ErCoAgB2 [I-4m2, #119] by MACE-MPA-0 (machine-learned potential) -> E_form -0.1 eV atom⁻¹
SrMg2Pb [P4/mmm] by PET-MAD-S 1.6 (machine-learned potential) (remark: doubtful: it relaxed to a cell whose proportions differ from the given one's by over 8%) -> E_form -0.1 eV atom⁻¹